Simulation summary

compound	space group	system	functional	work function φ [eV]
CsCl-type TiZn(111) surface	-	-	r2SCAN meta-GGA	3.68
In9Mg2Sr3(121) surface	Immm	-	r2SCAN meta-GGA	3.86
CN2Ti4(023) surface	Cmcm	-	r2SCAN meta-GGA	3.58
TiIr3Al2	P4/mmm	(116) surface	r2SCAN meta-GGA	4.38